Simulation summary

| Crystal | Symmetry | System | Functional | Remark | Formation energy E_f [eV] |
|---|---|---|---|---|---|
| La2PbI2 | P-3m1 | neutral Pb-on-La antisite, 35-atom cell, from the pure elements | PBEsol+D3(BJ) | doubtful: it includes the strain energy of another functional's geometry | 2.2 |
| Mg2Cd3Se2Te3 | Imm2, orthorhombic | neutral vacancy on the Te sublattice (next to 2 Cd and 2 Mg), 30-atom supercell, elemental reference states | PBEsol | - | 2.7 |
| calcium lanthanum silver silicide (CaLaAgSi3) | Fmmm, orthorhombic | neutral native Si interstitial, 24-atom supercell, elemental reference states | PBEsol | - | 1.9 |
| AgCu9 | P4/m | neutral Cu vacancy (next to 12 Cu), 30-atom cell, Cu-rich | r²SCAN | - | 1.3 |
| intermetallic TiCrIr6 | P4/mmm, tetragonal | neutral vacancy on the Ti sublattice, 32-atom supercell, elemental reference states | r²SCAN | - | 5.2 |
| HgAl2SeTe3 | P1, triclinic | neutral antisite Se on the Te sublattice (site 1 of 3), 35-atom supercell, elemental reference states | revTPSS | doubtful: it includes the strain energy of another functional's geometry | -0.5 |
| intermetallic Ca2RhIn3 | P63/mmc, hexagonal | neutral vacancy on the Rh sublattice, 36-atom supercell, elemental reference states | r2SCAN+SOC | doubtful: it includes the strain energy of another functional's geometry | 2.0 |
| palladium copper gallium oxide (PdCuGaO4) | Imma, orthorhombic | neutral vacancy on the Ga sublattice, 28-atom supercell, elemental reference states | vdW-DF | doubtful: it includes the strain energy of another functional's geometry | 5.5 |
| magnesium iridium zinc silicide (Mg3Ir2ZnSi2) | P3m1, trigonal | neutral antisite Mg on the Ir sublattice (site 2 of 2), 32-atom supercell, elemental reference states | PET-MAD-S 1.6 (machine-learned potential) | - | 3.5 |
| Hf6TiC5N2 | Cm, monoclinic | neutral vacancy on the N sublattice (next to 3 Hf and 3 Ti), 42-atom supercell, elemental reference states | r2SCAN+rVV10 | doubtful: it includes the strain energy of another functional's geometry | 3.0 |
| intermetallic IrCu2Al9 | P4/mmm, tetragonal | neutral vacancy on the Al sublattice (site 1 of 4), 48-atom supercell, elemental reference states | r²SCAN | - | 0.4 |
| SnGe2Si7 | P1 | neutral Ge vacancy (site 2 of 2), 30-atom cell, from the pure elements | SevenNet-0 (machine-learned potential) | - | 1.9 |
| GaAl3N3As | P3m1, trigonal | neutral vacancy on the As sublattice, 32-atom supercell, elemental reference states | AM05 | doubtful: it includes the strain energy of another functional's geometry | -0.8 |
| In6AsSb5 | C2 | neutral Sb vacancy (site 5 of 5), 36-atom cell, from the pure elements | N12 | doubtful: it includes the strain energy of another functional's geometry | 2.5 |
| intermetallic ScRhGaAl4 | P4/mmm, tetragonal | neutral native Ga interstitial, 28-atom supercell, elemental reference states | PET-OMAD-S (machine-learned potential) | doubtful: a label or description may not fit the structure that was computed | 1.3 |
| WMo3S6Se2 | Imm2, orthorhombic | neutral antisite S on the Se sublattice, 24-atom supercell, elemental reference states | rVV10 | - | -0.6 |
| Zr8C3N2 | C2/m, monoclinic | neutral vacancy on the C sublattice (site 1 of 2), 26-atom supercell, elemental reference states | PBEsol | - | 2.4 |
| Ti6ZnBi | Pm-3 | neutral Bi-on-Zn antisite, 32-atom cell, from the pure elements | PET-OMat-S (machine-learned potential) | - | 0.0 |
| intermetallic ZrMnRh2 | P4/mmm, tetragonal | neutral vacancy on the Zr sublattice, 32-atom supercell, elemental reference states | PBEsol | not the ground state | 4.3 |
| barium scandium oxide (Ba4Sc3O10) | I4/mmm, tetragonal | neutral vacancy on the Ba sublattice (9-fold site), 34-atom supercell, elemental reference states | HSE06 | doubtful: it includes the strain energy of another functional's geometry | 10.5 |
| Ti2Pt2SSe7 | P3m1, trigonal | neutral antisite S on the Se sublattice (site 4 of 7), 36-atom supercell, elemental reference states | r2SCAN+SOC | doubtful: it includes the strain energy of another functional's geometry | -0.1 |
| Sr2MgS3 | P-3m1 | neutral Cu interstitial, 24-atom cell, from the pure elements | BLYP | doubtful: it includes the strain energy of another functional's geometry | 3.2 |
| BaPdTe | P-6m2 | neutral Ba vacancy (site 2 of 2), 36-atom cell, from the pure elements | HSE06 | doubtful: it includes the strain energy of another functional's geometry | 4.1 |
| Mo5Ge3C | P63/mcm, hexagonal | neutral vacancy on the C sublattice, 36-atom supercell, elemental reference states | LDA | doubtful: it includes the strain energy of another functional's geometry | 0.8 |